DFT results

Calculations on Zr substituting for Ti in Pb2TiNbO6 in P4/mmm (1 in 4) with r2SCAN+SOC yield a mean density of states in a window of roughly ±0.4 eV centred on EF of 0.354 states/eV per atom.